Within PBEsol ΔSCF on r2SCAN+rVV10 geometries, a surface Hf atom (bonded to 6 O and H; 1.6 Å below the adsorbate-free surface's top heavy atom; one of 2 alike) beside intact adsorbed SiH3(NiPr2) on hydroxylated m-HfO2(-111) with terminal and bridging OH coverages of 2.3 and 2.3 nm⁻² (surface concentration Γ = 0.76 nm⁻²) (remark: its lab check passed, but had no case like this; its calibration, in a metal, may not carry over; less sure for a transition metal in a compound) is found to have a core-level Hf 4f7/2 binding energy (from the vacuum level of the adsorbate-free surface, calibrated to one measured line) of 21.01 eV.